Q: What does HSE06 hybrid DFT give for PbSi5Ge6 (P3m1)?
A: The D(E) averaged from about 0.4 eV below to about 0.4 eV above E_F is 0.126 states/eV per atom.

Task: estimate the r2SCAN+rVV10 result for Ru substituting for Fe in Fe2PtNiN (P4/mmm) (1 in 12).
Answer: D(E) averaged from about 0.4 eV below to about 0.4 eV above E_F 0.613 states/eV per atom, spin polarization around the Fermi energy -59.73 %, M_tot per cell 38.98 μB and largest local magnetic moment (spin contribution) 2.941 μB

Q: What does DFT (PBEsol) give for Cd substituting for Ga (5-fold site) in La2Au4ZnGa3 (P-4m2) (1 in 12)?
A: The D(E) averaged from about 0.4 eV below to about 0.4 eV above E_F is 0.563 states/eV per atom.

Q: What does HSE06 hybrid DFT give for the Mn_{Ti} defect (site 6 of 6) in Ti2CN (P3m1) (1 in every 24 substituted)?
A: The D(E) averaged from about 0.4 eV below to about 0.4 eV above E_F is 0.194 states/eV per atom, the spin polarization around the Fermi energy is -1.31 %, the M_tot per cell is 4.805 μB and the largest local magnetic moment (spin contribution) is 4.165 μB.

Q: What does HSE06 hybrid DFT give for Pd7NiY2P4 (P-1) (two dopants in close proximity)?
A: The D(E) averaged from about 0.4 eV below to about 0.4 eV above E_F is 0.297 states/eV per atom.

Task: estimate the r2SCAN meta-GGA result for GaAgMgBa (R3m).
Answer: D(E) averaged from about 0.4 eV below to about 0.4 eV above E_F 0.571 states/eV per atom

Task: estimate the N12 result for TaAgPdCu (P4/nmm).
Answer: D(E) averaged from about 0.4 eV below to about 0.4 eV above E_F 0.518 states/eV per atom

Q: What does HISS give for a neutral Ni-on-Mg antisite in Mg2Ni3B (R-3m) (24-atom cell)?
A: The D(E) averaged from about 0.4 eV below to about 0.4 eV above E_F is 0.334 states/eV per atom.

Task: estimate the BEEF-vdW result for AgY2Mg (Fm-3m).
Answer: D(E) averaged from about 0.4 eV below to about 0.4 eV above E_F 1.096 states/eV per atom

Q: What does DFT (PBEsol) give for NiCoFe2 (Pmmm)?
A: The D(E) averaged from about 0.4 eV below to about 0.4 eV above E_F is 1.224 states/eV per atom, the spin polarization around the Fermi energy is -20.59 % and the largest local magnetic moment (spin contribution) is 2.527 μB.

Task: estimate the rVV10 result for the Se_{S} defect (site 4 of 10) in NbZr2Hf2S10 (P3m1) (1 in every 30 substituted).
Answer: D(E) averaged from about 0.4 eV below to about 0.4 eV above E_F 0.236 states/eV per atom

Q: What does DFT (PBEsol) give for BiAuMgTe3 (P21/m)?
A: The D(E) averaged from about 0.4 eV below to about 0.4 eV above E_F is 0.232 states/eV per atom.